MgV₂Rh₃ [P4/mmm, No. 123]
functional: DFT-HSE06
theoretical energy gap: 0.0 eV

vacancy-ordered double perovskite rubidium hexachlorostannate [Fm3̄m, No. 225], +2% uniaxial strain along [001]
functional: DFT-PBEsol
E_strain: 0.478 meV per atom
stress along the uniaxial loading direction (positive for tension): 0.273 GPa

YAgSe₂ [C2/m, No. 12]
functional: DFT-PBEsol
remark: without LO-TO splitting
highest Γ-point phonon frequency: 202 cm-1

Hf₃TiN₃ [R3m, No. 160]
functional: DFT-r2SCAN
remark: without LO-TO splitting
highest Γ-point phonon frequency: 570 cm-1

ordered BeS₀.₂Te₀.₈ [Imm2, No. 44]
functional: PET-OMAD-S (machine-learned potential)
heat of formation: -0.5 eV per atom

Li₅VO₅ [C2/m, No. 12], on the lattice of Li5NbO5
functional: DFT-HSE06
theoretical energy gap: 2.8 eV

TaAsO₅ [P4/nmm, No. 129], -3.6% uniaxial strain along [110], other dimensions held
functional: DFT-HSE06
theoretical Eg (direct): 6.223 eV
E_strain: 12.84 meV per atom
stress along the uniaxial loading direction (positive for tension): -9.027 GPa

Cd5ZnS5Te [Cm]
functional: DFT-PBEsol
heat of formation: -0.5 eV per atom

BaCu₂Al [R3̄m, No. 166], +2.25% uniaxial strain along [0001], other dimensions held
functional: DFT-r2SCAN
electronic density of states near the Fermi level (within about 0.2 eV): 0.471 states/eV per atom
⟨vF⟩: 6.182 10⁵ m/s
E_strain: 2.947 meV per atom
stress along the uniaxial loading direction (positive for tension): 1.870 GPa

ordered Si₀.₅Ge₀.₅ [P6̄m2, No. 187], +1.2% shear strain between [0001] and [11-20]
functional: Tersoff (force field)
E_strain: 0.479 meV per atom
tangential stress: 0.601 GPa

NaSr2AgCl6 [R3]
functional: DFT-PBEsol
shear modulus (VRH average): 7.21 GPa
Young's modulus (Voigt–Reuss–Hill average): 19.92 GPa
C11: 39.33 GPa
C12: 26.02 GPa
C13: 22.87 GPa

LiHfRhPb [F-43m]
functional: DFT-r2SCAN
heat of formation: -0.5 eV per atom

La₂Lu₂S₄TeSe [C2, No. 5]
functional: HISS
mean atomic volume: 31 Å³ per atom

TiMo₅ [Cmmm, No. 65]
functional: SevenNet-l3i5 (machine-learned potential)
heat of formation: -0.1 eV per atom

zinc-blende ZnO, -2.4% uniaxial strain along [001]
functional: QSGW
theoretical energy gap: 3.8 eV
lab value: unstrained ZnO (zinc blende, F-43m): band gap 3.27 eV

NaAgTiF6 [P312]
functional: DD-RSH-CAM
theoretical Eg (direct): 8.631 eV

BaSnF6 [Fm-3m]
functional: SCAN+rVV10
heat of formation: -3.3 eV per atom

CuCdI₃ [C2/m, No. 12]
functional: r2SCAN+D3(BJ)
remark: doubtful
electron band mass: 0.49 m_e

Ir₃Rh [Pm3̄m, No. 221]
functional: DFT-PBEsol
mean atomic volume: 14 Å³ per atom

NbVO₅ [P4/nmm, No. 129], at 6 GPa
functional: DFT-r2SCAN
mean atomic volume: 13 Å³ per atom

TeBiBr [P3m1, No. 156]
functional: rev-vdW-DF2
mean atomic volume: 35 Å³ per atom

Li₂InGaTe₄ [I4̄2m, No. 121]
functional: OFR2
theoretical energy gap: 1.1 eV

KNaLiP [R3m, No. 160]
functional: TASK
remark: doubtful
harmonic mean of the directional hole effective masses: 0.916 m_e

NaAgGa2Te4 [I-4], -2.25% biaxial strain in the (001) plane, other dimensions held
functional: DFT-r2SCAN
E_strain: 8.630 meV per atom
mean in-plane stress (negative in compression): -2.005 GPa